Q: What does DFT (r2SCAN) give for MgRh6Ge4 (space group P-6m2)?
A: The colour CIELAB (L*) is 76, the colour CIELAB (a*) is -2, the colour CIELAB (b*) is 4 and the colour CIELAB (C*) is 5.

Q: What does DFT (r2SCAN) give for Nb$_2$P$_3$O$_{12}$ (space group C2/c, No. 15)?
A: The colour CIELAB (L*) is 34, the colour CIELAB (a*) is -1, the colour CIELAB (b*) is -4 and the colour CIELAB (C*) is 4.

Q: What does DFT (r2SCAN) give for Hf$_3$Mg$_2$Sc$_2$ (space group Cmmm, No. 65)?
A: The colour CIELAB (L*) is 82, the colour CIELAB (a*) is 2, the colour CIELAB (b*) is 6 and the colour CIELAB (C*) is 7.

Q: What does DFT (r2SCAN) give for Pd$_6$Y$_2$B (space group R$\bar{3}$m, No. 166)?
A: The colour CIELAB (L*) is 77, the colour CIELAB (a*) is 0.00, the colour CIELAB (b*) is 2 and the colour CIELAB (C*) is 2.